Simulation summary

When the reaction O-H* + Ru(tmm)(CO)3 → O-Ru(CO)3(tmm·H)* (Ru(tmm)(CO)3 = tricarbonyl(trimethylenemethane)ruthenium) at a full inhibitor layer of (dimethylamino)dimethyl(3,3,3-trifluoropropyl)silane (bound by SiMe2(C2H4CF3)(NMe2) + H* → SiC5H10F3* + C2H7N; 0.7 per nm²) on methylated amorphous SiO2 (a model of SiOCH), with 2.8 Si-CH3 and 1.4 OH per nm² (1.45 nm² cell) is calculated with r2SCAN+rVV10 (remark: an unconfirmed saddle; one patch of a glass that a learned potential made; the slab may have a lower form), the dTS(H–C), reacting atoms is 1.52 Å, the dTS(Ru–O), reacting atoms is 2.24 Å, the dTS(O–H), reacting atoms is 1.13 Å and the dTS(Ru–C), reacting atoms is 3.31 Å.